Crystal  System  Method  Remark  Result
silicon (100) surface in the 2×1 reconstruction with one hydrogen atom bonded to each dimer atom  Cl atom (in Cl2P; bonded to P; one of 2 alike) of reacted PCl3 (split into Cl2P (on Si) and Cl (on Si)), coverage 0.85 per nm²  r2SCAN ΔSCF on r2SCAN+rVV10 geometries  its lab check passed, but had no case like this; other products may be lower  BE(Cl 2p3/2) relative to E_vac of the surface prior to adsorption (single-line experimental calibration) 204.16 eV
uncovered (0001) face of ruthenium  Cl atom (bonded to 3 Ru of the surface; one of 2 alike) of reacted Cl2 (split into 2 × Cl (on Ru)), coverage 0.99 per nm²  RPBE ΔSCF on r2SCAN+rVV10 geometries  other products may be lower  Cl 2p3/2 binding energy (referenced to the Fermi level, calibrated to one measured line) 198.91 eV
low-cristobalite SiO2 (101) facet terminated by single silanols at 4.9/nm²  Cl atom (in Cl3HOTa; bonded to Ta; Cl-Ta 2.26 Å) of the adsorbed product of the step O-TaCl4* + H2O → O-TaCl3(OH)* + HCl (earlier: TaCl5 binds at O-H and loses Cl as HCl), coverage 0.61 per nm²  HSE06 ΔSCF on r2SCAN+rVV10 geometries  its lab check passed, but had no case like this; the product may have lower forms  BE(Cl 2p3/2) relative to E_vac of the surface prior to adsorption (single-line experimental calibration) 205.56 eV
clean β-Si3N4(10-10) surface  Cl atom (bonded to Si of the surface) of reacted AlMe2Cl (split into CH3Al (on N), CH3 (on Si) and Cl (on Si)), coverage 0.76 per nm²  HSE06 ΔSCF on r2SCAN+rVV10 geometries  its lab check passed, but had no case like this; other products may be lower  BE(Cl 2p3/2) relative to E_vac of the surface prior to adsorption (single-line experimental calibration) 205.67 eV
bare NiSi(010), in the setting Pnma, whose b is the shortest axis  Cl atom (in Cl2P; bonded to P) of reacted PCl3 (split into Cl2P (on Ni and Si) and Cl (on Si)), coverage 0.89 per nm²  RPBE ΔSCF on r2SCAN+rVV10 geometries  its lab check passed, but had no case like this; the thin slab distorts; the surface is metastable, as it has a lower form; other products may be lower  Cl 2p3/2 binding energy (referenced to the Fermi level, calibrated to one measured line) 199.01 eV
amorphous Al2O3 with 7.2 F per nm²  Cl atom (in BCl2; bonded to B; Cl-B 1.75 Å) of reacted BCl3 (split into BCl2 (on O) and Cl (on Al)), coverage 0.90 per nm²  PBEsol ΔSCF on r2SCAN+rVV10 geometries  its lab check passed, but had no case like this; one small patch, and a learned potential made the glass; the surface is metastable, as it has a lower form; other products may be lower  BE(Cl 2p3/2) relative to E_vac of the surface prior to adsorption (single-line experimental calibration) 205.90 eV
bare Mo(110)  Cl atom (in BCl; bonded to B) of reacted BCl3 (split into BCl (on Mo) and 2 × Cl (on Mo)), coverage 0.89 per nm²  PBEsol ΔSCF on r2SCAN+rVV10 geometries  its lab check passed, but had no case like this; other products may be lower  Cl 2p3/2 binding energy (referenced to the Fermi level, calibrated to one measured line) 198.67 eV
InGaZnO4 (amorphous, bare surface)  Cl atom (bonded to Si; Cl-Si 2.09 Å; one of 2 alike) of intact adsorbed SiCl4, coverage 0.86 per nm²  PBEsol ΔSCF on r2SCAN+rVV10 geometries  its lab check passed, but had no case like this; one small patch, and a learned potential made the glass; at best metastable, as a reacted form is lower  BE(Cl 2p3/2) relative to E_vac of the surface prior to adsorption (single-line experimental calibration) 205.05 eV
hydroxylated monoclinic HfO2(-111), with 2.3 terminal OH and 2.3 bridging OH per nm²  Cl atom (in Cl3Ti; bonded to Ti, and to Hf of the surface; one of 2 alike) of the adsorbed product of the step O-H* + TiCl4 → O-TiCl3* + HCl, coverage 0.76 per nm²  r2SCAN ΔSCF on r2SCAN+rVV10 geometries  its lab check passed, but had no case like this; the product may have lower forms  BE(Cl 2p3/2) relative to E_vac of the surface prior to adsorption (single-line experimental calibration) 203.93 eV
hydroxylated wurtzite ZnO(0001) (5.6 bridging OH/nm²)  Cl atom (in Cl3Hf; bonded to Hf, and to Zn of the surface; one of 2 alike) of the adsorbed product of the step O-H* + HfCl4 → O-HfCl3* + HCl, coverage 0.92 per nm²  PBEsol ΔSCF on r2SCAN+rVV10 geometries  its lab check passed, but had no case like this; the slab has an unscreened polarization field; the slab's own field lowers the top's lines by roughly 0.2 eV against the substrate's; the product may have lower forms  BE(Cl 2p3/2) relative to E_vac of the surface prior to adsorption (single-line experimental calibration) 201.99 eV
uncovered (111) face of rhodium  Cl atom (in C2H6ClSi; bonded to Si, and to Rh of the surface) of reacted SiMe2Cl2 (split into C2H6ClSi (on Rh) and Cl (on Rh)), coverage 1.01 per nm²  RPBE ΔSCF on r2SCAN+rVV10 geometries  its lab check passed, but had no case like this; other products may be lower  Cl 2p3/2 binding energy (referenced to the Fermi level, calibrated to one measured line) 198.82 eV
bare (110) face of RuAl  Cl atom (bonded to Mo, and to 2 Ru of the surface; one of 2 alike) of intact adsorbed MoOCl4, coverage 1.00 per nm²  r2SCAN ΔSCF on r2SCAN+rVV10 geometries  its lab check passed, but had no case like this; at best metastable, as a reacted form is lower  Cl 2p3/2 binding energy (referenced to the Fermi level, calibrated to one measured line) 198.82 eV